Computed values

| crystal | space group | case | expt. | method | remark | result |
|---|---|---|---|---|---|---|
| chalcopyrite AgGaSe₂ (1 1 0) surface | #122 | 8.4 Å film | - | PBEsol | - | ionization energy 5.68 eV |
| GeTe | - | (11-20) film, about 8 Å thick, with Cd for the outermost Ge | - | HSE06 | - | ionization energy 5.26 eV |
| Ge₂SbScSe₅ | #156 | ultrathin sheet, 1 layer | - | LDA | doubtful | ionization energy 5.17 eV |
| Al₂Cu | - | (100)-oriented film, about 13 Å thick | - | PBE | doubtful | density of states within about 0.2 eV of the Fermi energy 0.362 states/eV per atom |
| Bi4S3Se3 | C2/m | - | - | PBE+D3(BJ) | doubtful: the gap is so narrow that the bands may be inverted | electron effective mass 0.14 mₑ |
| antiferrodistortive O₃SrTi (1 0 0) surface | - | 11.0 Å film | - | PBEsol | - | average nearest-neighbor distance ⟨dNN⟩ 1.991 Å; extent of the slab's atomic coordinates along the surface normal 10.29 Å; minimum atomic pair distance r_min 1.760 Å |
| wurtzite HgTe (10-10) surface | - | 8.0 Å film | bulk HgTe (phase not stated): band gap = 0.0 eV (zero-gap material) | HSE03 | - | computed band gap 1.13 eV |
| ordered Mg₀.₂Cd₀.₈S₀.₂Se₀.₈ (1 0 0) surface | #44 | 4.3 Å film | - | PBE+D3 | - | computed lowest direct bandgap 2.304 eV |
| As₃GaIn₅P₃ | #156 | Sn(In) (site 4 of 5), 1 in 20 | - | MACE-MPA-0 (machine-learned potential) | - | ΔE_sub 0.76 eV |
| ordered NiGe₀.₅Si₀.₅ | #11 | - | - | SevenNet-0 (machine-learned potential) | without LO-TO splitting | maximum zone-center phonon frequency (no LO-TO splitting) 338 1/cm |
| ordered Sn₀.₁₂₅Ge₀.₈₇₅ | #215 | neutral V(Ge) (next to 4 Ge), 32-atom cell, Ge-rich | - | RPBE | - | ΔEf 2.18 eV |
| Rb2MoAgCl6 | Fm-3m | neutral Rb vacancy, 30-atom cell | - | PBEsol | doubtful | net spin magnetic moment per cell 7.997 μB |
| orthorhombic BaI₂ | - | Se(I) (3-fold site), 6.25% Se | - | revPBE+D3(BJ) | - | computed maximum gap around the Fermi energy 2.727 eV; computed energy separation between the highest filled and lowest empty states 0.795 eV |
| CInNbTi (11-20) surface | #187 | 6.3 Å film | - | PBEsol | - | density of states within about 0.2 eV of the Fermi energy 0.614 states/eV per atom |
| GeSc | #63 | - | - | r2SCAN | - | density of states within about 0.2 eV of the Fermi energy 0.459 states/eV per atom; average vF 4.781 10⁵ m/s |
| alpha-MgCl2 | R-3m | Se substituting for Cl, under +2% of biaxial strain in the (0001) plane, 12.5% Se | - | PBE | - | net spin magnetic moment per cell 1 μB; largest on-site spin moment 0.479 μB |